Simulation summary

compound & space group & theory & result \\
\hline
Cu6 In1 Sr12 & Im-3 & DFT-r2SCAN & average volume of strontium atoms by Bader partitioning 27.7 Å³; average volume of copper atoms by Bader partitioning 39.0 Å³; average volume of indium atoms by Bader partitioning 77.3 Å³ \\
Ba1 In2 O4 & Fd-3m & DFT-r2SCAN & average volume of barium atoms by Bader partitioning 26.5 Å³; average volume of indium atoms by Bader partitioning 12.8 Å³; average volume of oxygen atoms by Bader partitioning 15.1 Å³ \\
Au1 Rb1 Se3 U1 & Cmcm & r2SCAN+rVV10 & average volume of rubidium atoms by Bader partitioning 27.1 Å³; average volume of gold atoms by Bader partitioning 23.7 Å³; average volume of uranium atoms by Bader partitioning 20.4 Å³; average volume of selenium atoms by Bader partitioning 32.3 Å³ \\
Cs4CuP2Cl12 & C2/m & r2SCAN+rVV10 & average volume of cesium atoms by Bader partitioning 35.5 Å³; average volume of copper atoms by Bader partitioning 11.3 Å³; average volume of phosphorus atoms by Bader partitioning 13.0 Å³; average volume of chlorine atoms by Bader partitioning 29.5 Å³ \\
C2H8N8O6 & P-1 & r2SCAN+rVV10 & average volume of carbon atoms by Bader partitioning 6.7 Å³; average volume of hydrogen atoms by Bader partitioning 2.1 Å³; average volume of oxygen atoms by Bader partitioning 15.0 Å³; average volume of nitrogen atoms by Bader partitioning 10.6 Å³ \\
As2 K2 O8 Zr1 & P-3 & DFT-r2SCAN & average volume of potassium atoms by Bader partitioning 20.7 Å³; average volume of zirconium atoms by Bader partitioning 10.1 Å³; average volume of arsenic atoms by Bader partitioning 7.7 Å³; average volume of oxygen atoms by Bader partitioning 17.4 Å³ \\
C8H4N8Tl2 & C2/c & r2SCAN+rVV10 & average volume of thallium atoms by Bader partitioning 28.5 Å³; average volume of carbon atoms by Bader partitioning 9.8 Å³; average volume of nitrogen atoms by Bader partitioning 12.9 Å³; average volume of hydrogen atoms by Bader partitioning 6.4 Å³ \\
As1 Ga1 Mg1 & C2 & DFT-r2SCAN & average volume of magnesium atoms by Bader partitioning 7.0 Å³; average volume of gallium atoms by Bader partitioning 20.2 Å³; average volume of arsenic atoms by Bader partitioning 39.9 Å³ \\
Ag1 As2 Ca1 Cu2 & P-3m1 & DFT-r2SCAN & average volume of calcium atoms by Bader partitioning 13.8 Å³; average volume of copper atoms by Bader partitioning 14.2 Å³; average volume of silver atoms by Bader partitioning 17.3 Å³; average volume of arsenic atoms by Bader partitioning 24.9 Å³ \\
Y4RuIr2 & R-3m & DFT-r2SCAN & average volume of yttrium atoms by Bader partitioning 15.8 Å³; average volume of ruthenium atoms by Bader partitioning 23.8 Å³; average volume of iridium atoms by Bader partitioning 34.5 Å³ \\
Ge4 Ir3 La2 Sc1 & P-4m2 & DFT-r2SCAN & average volume of lanthanum atoms by Bader partitioning 21.1 Å³; average volume of scandium atoms by Bader partitioning 11.3 Å³; average volume of iridium atoms by Bader partitioning 24.2 Å³; average volume of germanium atoms by Bader partitioning 17.8 Å³ \\
Ag1 Au2 Y1 Zn2 & P-3m1 & DFT-r2SCAN & average volume of yttrium atoms by Bader partitioning 15.2 Å³; average volume of silver atoms by Bader partitioning 17.7 Å³; average volume of gold atoms by Bader partitioning 25.2 Å³; average volume of zinc atoms by Bader partitioning 14.0 Å³ \\
Pt1 S1 Se1 & R-3m & r2SCAN+rVV10 & average volume of platinum atoms by Bader partitioning 16.8 Å³; average volume of selenium atoms by Bader partitioning 23.5 Å³; average volume of sulfur atoms by Bader partitioning 22.5 Å³ \\
elpasolite Cs2AgScBr6 & - & r2SCAN+rVV10 & average volume of cesium atoms by Bader partitioning 38.3 Å³; average volume of silver atoms by Bader partitioning 19.1 Å³; average volume of scandium atoms by Bader partitioning 10.3 Å³; average volume of bromine atoms by Bader partitioning 36.5 Å³ \\
C17H16N4 & Pc & r2SCAN+rVV10 & average volume of carbon atoms by Bader partitioning 9.3 Å³; average volume of hydrogen atoms by Bader partitioning 6.6 Å³; average volume of nitrogen atoms by Bader partitioning 19.0 Å³ \\
Pd3 S4 Y1 & Pm-3n & DFT-r2SCAN & average volume of yttrium atoms by Bader partitioning 14.4 Å³; average volume of palladium atoms by Bader partitioning 18.1 Å³; average volume of sulfur atoms by Bader partitioning 19.9 Å³ \\